A Hf_i center in monoclinic HfO2 (space group P2_1/c) (total spin moment of 1 μB in the +1 charge state and 0 μB in the 0 charge state, with a metastable structure in the +1 charge state) was studied in DD-r²SCAN (remark: such values missed their lab check), where its Franck–Condon relaxation energy in charge state +1 after a vertical transition from charge state 0 equals 0.80 eV, its Huang–Rhys factor S for relaxation in charge state +1 from the geometry of charge state 0 equals 28, its effective phonon energy at charge +1, +1/0 configuration coordinate equals 21 meV, its Franck–Condon relaxation energy in charge state 0 after a vertical transition from charge state +1 equals 0.74 eV, its Huang–Rhys factor S for relaxation in charge state 0 from the geometry of charge state +1 equals 25 and its effective phonon energy at charge 0, +1/0 configuration coordinate equals 21 meV. a Ga vacancy near the interface of Al2O3 on GaN(0001) (d = 3.4 Å from interface 1 into GaN, (0001) Ga-face of GaN abutting Al2O3, NN: 4 N) was studied in TASK (remark: one site in one model; a metastable level in HSE06; the same calculation in HSE06 missed its lab check), where its defect transition level (0/-1) above EV of GaN equals 1.00 eV and its defect transition level (-1/-2) above EV of GaN equals 1.31 eV. Within HSE06 (partly with r²SCAN force constants) + T-matrix and Boltzmann transport, a Cd_In center in cubic InP (space group F-43m) (q = -1, n_def = 1 × 10²⁰ cm⁻³, no scattering by free carriers) (remark: the same calculation in r2SCAN missed its lab check on dopants that give free carriers; the defect's scattering is probably a little low) is found to have a lattice thermal conductivity at 300 K with defect scattering from force-constant changes only of 48.9 W/(m K). The Va_O–P_Si complex in α-quartz SiO2 (space group P3_221) (charge -1, C1 symmetry, local vibrational mode: the 2nd highest of 2, mostly of atoms other than the defect's P, in a phonon gap) was studied in HSE06 at r²SCAN's lattice (remark: its lab check passed, but had no case like this; may lie within the host's longitudinal optical band), where its harmonic wavenumber equals 926 cm^-1. The reaction Mo(cht)(CO)3 → Mo(cht)(CO)2* + CO (Mo(cht)(CO)3 = tricarbonyl(cycloheptatriene)molybdenum) on OH- and NH-terminated β-Si3N4(0001) (6.0 OH/nm², 6.0 NH/nm²) (lateral cell area: 1.50 nm²) was studied in ωB97M-V//r²SCAN+rVV10 (remark: r2SCAN+rVV10 missed its lab check on barriers; a higher saddle may lie on the way; the slab has a lower form), where its transition-state energy relative to the adsorbed state equals 1.50 eV and its ETS − E(separated reactants) equals 0.63 eV. Within r²SCAN with half a core hole, an O atom (neighbours Zn at 1.90 Å (which has 3 O), Zn at 1.96 Å (4 O), Zn at 1.97 Å (4 O), Zn at 2.00 Å (4 O); 2.68 Å from the defect) at an O vacancy (charge +2; the missing O was bonded to 1 In and 2 Zn; nearest metals In at 2.1 Å, Zn at 2.3 Å, Zn at 3.0 Å, Ga at 3.3 Å and Zn at 3.4 Å) in amorphous phase of In-Ga-Zn-O with 1:3:6 cation stoichiometry (spectrum broadened by 1 eV, photon energies calibrated using the experimental ZnO peak) (remark: not checked against measurements; a learned potential made the glass) is found to have a cross section at the 1st of 2 maxima in the O K-edge NEXAFS spectrum of 1.18 Mb and an oxygen K-edge photoabsorption cross section at peak 2 of 2 of 0.52 Mb. Within rev-vdW-DF2, the dissociation of adsorbed AlH(CH3) into adsorbed AlH and CH3 on the Al-terminated RuAl(100) surface is found to have a breaking Al-C bond distance at the TS of 3.41 Å, a TS imaginary mode frequency with a frozen slab (absolute value) of 45 cm^-1, a net Bader charge on the adsorbate in the activated complex of -1.25 e and a zero-point energy correction to the forward activation energy of -0.04 eV. Within one-shot HSE06 on r²SCAN+rVV10 orbitals and geometries, a free-standing ZrO2 slab (parent phase: polar orthorhombic Pca21, orientation: (100), cation layers: 6) (polar axis c, 1×2 cell, bare, doped with 1 Al for Zr and 1 interstitial H per 51 Å² cell, dopants in the second cation layer) (remark: the same calculation in r2SCAN+rVV10 missed its lab check; the doped film is only metastable; the doped film is only metastable with the dopants in the middle) is found to have an Al segregation energy with respect to the middle of the slab (negative values favor segregation) of -0.225 eV per Al. Within CCSD(T)//ωB97X-D3(BJ), the gas-phase ion-pair formation e⁻ + SiH2Me → SiH2⁻ + CH3⁺ + e⁻ (remark: not checked against measurements) is found to have a thermochemical onset at 0 K of 11.46 eV. Within ωB97M-V//ωB97X-D3(BJ), gaseous Co(CO)3 is found to have a multiplicity of the most stable spin state of 2. an isolated system of one neutral chromium atom and one neutral niobium atom (collision: head-on, energy: CM frame, electronic state: lowest found) was studied in scalar-relativistic CCSD(T) (remark: not checked against measurements; less sure, as one determinant describes the pair poorly), where its turning-point distance for a collision energy of 1 eV equals 1.523 Å, its turning-point distance for a collision energy of 3 eV equals 1.465 Å and its turning-point distance for a collision energy of 10 eV equals 1.353 Å. Within transition-state theory on r²SCAN+rVV10, the reaction Hf-O + HCl → Hf-Cl + H-O of one molecule with one Hf-O bond in glassy HfSiO4 (at one representative 2.11 Å Hf–O bond, attacked Hf coordinated by 6 O, leaving O by 1 Si and 2 Hf at 92° and 135° to that bond) (remark: not checked against measurements; a learned potential made the glass; the attacked bond doesn't fully break; no tunnelling or back reaction) is found to have a decadic logarithm of the kinetic prefactor in s⁻¹ with the zero-point vibrational term at 25 °C of 13.2, a decadic logarithm of the kinetic prefactor in s⁻¹ with the zero-point vibrational term at 400 °C of 13.3 and a decadic logarithm of the kinetic prefactor in s⁻¹ with the zero-point vibrational term at 900 °C of 13.3.